Simulation summary

formula, symmetry, system, functional, remark, CBM effective mass [m_e]
AuAsSSe, R3m, pressure: 3 GPa, rSCAN, -, 0.22
NbNaSeS, P-6m2, "uniaxial [0001] strain of -2.25%, laterally clamped", DFT (LDA), -, 0.52
ordered Mg0.6Cd0.4O, Immm, -, DFT-PBE, -, 0.26
VNiNaO4, Cmcm, -, DFT-PBE, doubtful, 5.83
ordered Ge0.5Sn0.25Si0.25O2, Pm, "+1% equibiaxial strain in (001), other strain components zero", DFT-PBEsol, -, 0.23
ZrAl2SrO6, P4/mmm, -, DFT (r2SCAN), -, 0.65
GeSiO4, C2221, +3.6% shear strain between [010] and [100], DFT-PBE, -, 0.54
ordered PbTi0.5Hf0.5O3, P4/mmm, -, DFT (LDA), doubtful, 0.70
Hf3N4, I-43d, -, DFT (r2SCAN), -, 0.56
K2AuAs, Cmcm, -1% biaxial strain in the (001) plane, DFT-PBEsol, -, 0.28
CdSn2ZnO4, I4mm, -, PBE+D3(BJ), -, 0.49
Ti2ZrBa3O9, Pmm2, -, vdW-DF2, -, 0.76
CdPbTe2, P3m1, pressure: 1 GPa, DFT-PBE, -, 0.29
Li2CaSiO4, I-42m, at 2.5 GPa, SCAN, -, 0.51
LaBiIn2O6, P-3m1, -, PBE+D3, -, 0.57
SnPtS4, -, "sheet, +3% uniaxial strain along a shortest lattice vector", BLYP, -, 0.63